IrAsS in Pmn21 / DFT-PBEsol / enthalpy of formation -0.60 eV atom⁻¹
tetragonal NbPt5Pd2 in I4/mmm / MS-PBEl (remark: doubtful: it includes the strain energy of another functional's geometry) / enthalpy of formation -0.42 eV atom⁻¹
CClF3 in Cmc21 / r²SCAN+D3(BJ) / enthalpy of formation -1.54 eV atom⁻¹
orthorhombic MgTiPd4 in Cmmm / MS-PBEl / enthalpy of formation -0.56 eV atom⁻¹
hexagonal CoPdS2 in P-6m2 / hybrid DFT (HSE06) / enthalpy of formation -0.12 eV atom⁻¹
trigonal B8N3As4Sb in P3m1 / hybrid DFT (HSE06) (remark: doubtful: it includes the strain energy of another functional's geometry) / enthalpy of formation 0.31 eV atom⁻¹
orthorhombic UReB4 in Cmmm / hybrid DFT (HSE06) (remark: doubtful: it includes the strain energy of another functional's geometry) / enthalpy of formation -0.62 eV atom⁻¹
TiNbRh6Pb4 in Cmmm / DFT-PBEsol / enthalpy of formation -0.14 eV atom⁻¹
InGaAs2 in Fd-3m / hybrid DFT (HSE06) (remark: doubtful: it includes the strain energy of another functional's geometry) / enthalpy of formation -0.05 eV atom⁻¹
tetragonal SrLaAu4Sn4 in P4mm / DFT-PBEsol / enthalpy of formation -0.63 eV atom⁻¹
orthorhombic HfZrW2Si4 in Pmmm / r²SCAN+SOC / enthalpy of formation -0.09 eV atom⁻¹
WTaSe4 in Cmm2 / PET-MAD-S 1.6 (machine-learned potential) (remark: doubtful: it includes the strain energy of another functional's geometry) / enthalpy of formation -0.78 eV atom⁻¹